According to Boltzmann equation in r²SCAN+U, with Au's mass set to 107.9, rhombohedral AuCu$_{3}$O$_{2}$ [No. 166] (temperature: 300, mass of: Au, mass: 107.9) has a relative coherence contribution to the lattice thermal conductivity at 300 K (BTE, r2SCAN+U, mass of one element modified) of 7.68 %, a 4ph share of the total scattering rate of heat-carrying phonons at 300 K (r2SCAN+U phonon BTE, mass substitution on one element) of 29.3 %, a mean free path above which phonons carry half of the heat at 300 K (Boltzmann transport equation, r²SCAN+U, altered mass for one element) of 5.4 nm, an a-axis lattice thermal conductivity at 300 K (BTE, r2SCAN+U, atomic mass of one element modified) of 3.16 W m⁻¹ K⁻¹, a b-axis κ$_{L}$ at 300 K (r2SCAN+U, phonon BTE, one element's mass altered) of 3.16 W m⁻¹ K⁻¹ and a κ$_{ph}$ ∥ c (300 K, phonon BTE, r2SCAN+U, mass of one atomic species changed) of 2.45 W m⁻¹ K⁻¹.
According to Boltzmann equation in r²SCAN+U, with K's mass set to 12, orthorhombic CuKO$_{2}$ [No. 63] (temperature: 300, mass of: K, mass: 12.0) has a relative coherence contribution to the lattice thermal conductivity at 300 K (BTE, r2SCAN+U, mass of one element modified) of 3.47 %, a 4ph share of the total scattering rate of heat-carrying phonons at 300 K (r2SCAN+U phonon BTE, mass substitution on one element) of 16.3 %, a mean free path above which phonons carry half of the heat at 300 K (Boltzmann transport equation, r²SCAN+U, altered mass for one element) of 15.2 nm, an a-axis lattice thermal conductivity at 300 K (BTE, r2SCAN+U, atomic mass of one element modified) of 2.47 W m⁻¹ K⁻¹, a b-axis κ$_{L}$ at 300 K (r2SCAN+U, phonon BTE, one element's mass altered) of 3.97 W m⁻¹ K⁻¹ and a κ$_{ph}$ ∥ c (300 K, phonon BTE, r2SCAN+U, mass of one atomic species changed) of 17.28 W m⁻¹ K⁻¹.
According to Boltzmann equation in r²SCAN+U, with Ga's mass set to 27, α-CuGaO$_{2}$ (temperature: 300, mass of: Ga, mass: 27.0) has a relative coherence contribution to the lattice thermal conductivity at 300 K (BTE, r2SCAN+U, mass of one element modified) of 0.64 %, a 4ph share of the total scattering rate of heat-carrying phonons at 300 K (r2SCAN+U phonon BTE, mass substitution on one element) of 13.3 %, a mean free path above which phonons carry half of the heat at 300 K (Boltzmann transport equation, r²SCAN+U, altered mass for one element) of 42.8 nm, an a-axis lattice thermal conductivity at 300 K (BTE, r2SCAN+U, atomic mass of one element modified) of 31.47 W m⁻¹ K⁻¹, a b-axis κ$_{L}$ at 300 K (r2SCAN+U, phonon BTE, one element's mass altered) of 31.47 W m⁻¹ K⁻¹ and a κ$_{ph}$ ∥ c (300 K, phonon BTE, r2SCAN+U, mass of one atomic species changed) of 45.41 W m⁻¹ K⁻¹.
At the Boltzmann equation in r²SCAN+U, with Ag's mass set to 23 level, 3R-AgCoO$_{2}$ (temperature: 300, mass of: Ag, mass: 23.0) shows a relative coherence contribution to the lattice thermal conductivity at 300 K (BTE, r2SCAN+U, mass of one element modified) of 0.07 %, a 4ph share of the total scattering rate of heat-carrying phonons at 300 K (r2SCAN+U phonon BTE, mass substitution on one element) of 12.1 %, a mean free path above which phonons carry half of the heat at 300 K (Boltzmann transport equation, r²SCAN+U, altered mass for one element) of 77.8 nm, an a-axis lattice thermal conductivity at 300 K (BTE, r2SCAN+U, atomic mass of one element modified) of 112.63 W m⁻¹ K⁻¹, a b-axis κ$_{L}$ at 300 K (r2SCAN+U, phonon BTE, one element's mass altered) of 112.63 W m⁻¹ K⁻¹ and a κ$_{ph}$ ∥ c (300 K, phonon BTE, r2SCAN+U, mass of one atomic species changed) of 62.68 W m⁻¹ K⁻¹.